Computed values

compound	space group	case	theory	remark	result
tetragonal Al3Ga2NAs4	I-4m2, no. 119	-	PBEsol	-	average electron effective mass 0.06 m_e
monoclinic sodium copper sulfide (Na2Cu4S3)	C2/m, no. 12	-	r2SCAN	doubtful: the gap is so narrow that the bands may be crossed or inverted	calculated band gap 0.13 eV
orthorhombic ZnSb	Pbca	+2% uniaxial strain along [100]	r2SCAN+rVV10	-	strain energy 2.427 meV atom⁻¹; uniaxial tensile stress (negative in compression) 1.589 GPa
TiGeO4	P-421m	-2.25% biaxial strain in the (001) plane	r2SCAN	-	calculated band gap 1.96 eV
trigonal sulphur (S)	P3_121, no. 152	-	HSE06+D3(BJ)	-	calculated direct band gap 3.180 eV
orthorhombic AuTe2I	Pmma, no. 51	-	PET-MAD-S 1.6 (machine-learned potential)	-	formation energy -0.20 eV atom⁻¹
trigonal aluminum yttrium oxide (AlYO3)	P3m1, no. 156	at 4 GPa	HSE06@PBE	-	calculated direct band gap 5.078 eV
trigonal aluminum indium gallium oxide (AlInGa2O6)	P-3m1, no. 164	+1.5% equibiaxial strain in (10-10)	HSE06@PBE	-	calculated direct band gap 3.435 eV
monoclinic gallium niobium sulfide (GaNbS4)	P2/m, no. 10	-	PBE+D3(BJ)	-	unit cell dimension a 5.515 Å; b lattice parameter 3.422 Å; cell parameter along the c axis 6.180 Å; theoretical density 4.146 g/cc; mean NN distance 2.413 Å; interaxial angle β in the conventional cell 92.60 degrees
trigonal scandium copper indium oxide (ScCu2InO4)	P-3m1, no. 164	(0001) plane strained biaxially by +2%, remaining dimensions unchanged	PBE	-	strain energy 8.217 meV atom⁻¹; avg. in-plane stress (+ = tension) 4.574 GPa
monoclinic zinc indium aluminum oxide (Zn2InAl3O8)	Cm, no. 8	-	MACE-MPA-0 (machine-learned potential)	without LO-TO splitting	highest optical phonon frequency at Γ 798 cm-1
trigonal cobalt nickel lead germanide (Co2Ni2PbGe)	P3m1, no. 156	at 2.5 GPa	PBEsol	-	N(E) within ~0.2 eV of EF 0.897 states/eV per atom
BaMn2SbBi	P3m1	-	RPBE	-	total magnetic moment per atom 0.00 μ_B/atom
TiTa2NbC4	P2/m	+0.75% biaxial strain in the (001) plane	r2SCAN	-	calculated band gap 0.00 eV
FeB-type TiSi	Pnma	+0.8% uniaxial strain along [001]	PBEsol	-	volume per atom 14.6 Å³/atom
rhombohedral SnZn2GeO6	R3, no. 146	(0001) plane strained biaxially by +2%, remaining dimensions unchanged	PET-OMAD-S (machine-learned potential)	-	strain energy 11.59 meV atom⁻¹; avg. in-plane stress (+ = tension) 8.344 GPa